Simulation summary

DFT (PBEsol) gives Pb4SSe2Te in Cmmm, no. 65 a Hill-averaged shear modulus GH of 29.28 GPa, a Young's modulus E in the Hill approximation of 74.03 GPa, a Poisson's ratio (Hill) of 0.264, a polycrystalline P-wave velocity of 3.330 km s⁻¹, a transverse acoustic velocity vT in polycrystalline form of 1.885 km s⁻¹ and an elastic Debye temperature θD of 203.4 K.

rVV10 gives B2BrI5 in Pm, no. 6 a K0 of 10 GPa.

r2SCAN+SOC gives PtCo2Nb in Fm-3m, no. 225 a density of states within about 0.2 eV of the Fermi energy of 0.886 states/eV per atom, a maximum site-projected spin moment of 1.828 Bohr magnetons and a maximum on-site orbital magnetic moment (absolute value) of 0.063 Bohr magnetons.

DFT (PBEsol) gives LiYO2 in R-3m, no. 166 an average electron effective mass of 0.50 mₑ.

DFT (PBEsol) gives NiAl2Si in P63/mmc, no. 194 a formation energy per atom of -0.2 eV atom⁻¹.

PET-OMAD-S (machine-learned potential) predicts that GeSi in I4/mmm, no. 139 has a cell volume per atom of 17 Å³/atom.

r2SCAN meta-GGA gives W4VNb3Zr4 in P2/m, no. 10 a density of states within about 0.4 eV of the Fermi energy of 1.075 states/eV per atom, a frequency of the highest optical mode at Γ in the computed cell of 300.8 cm⁻¹ and an enthalpy of mixing ΔH_mix from the Imma end members ZrNbW and ZrVW of 2.27 meV per atom.

PET-OMAD-S (machine-learned potential) predicts that AlGaBeSe4 in I-4, no. 82 ((001) biaxial strain, ε = -1.6%) has a cell volume per atom of 22 Å³/atom.